Q: What does r²SCAN on r²SCAN+rVV10 geometries give for a surface Mo atom (bonded to 2 O and 10 Mo, and to O of the adsorbate; 1.1 Å below the adsorbate-free surface's top heavy atom) beside intact adsorbed MeOH on Mo(110), with half a layer of O in threefold hollows (2×1) (coverage 0.89 per nm²)?
A: The ground-state QTAIM charge of Mo is 0.70 e and the Bader charge of Mo with the core hole (hole charge included) is 0.24 e.